First-principles data

Formula, Case, Theory, Remark, Segregation energy from a substitutional site in bulk IrAl (negative if bound) [eV]
Al-site Ni at the [1-10] symmetric tilt Σ3 (111) grain boundary in CsCl-type IrAl, "on the most open Al site of the GB, 1 solute/0.62 nm²", DFT-r2SCAN, not checked against measurements, 0.68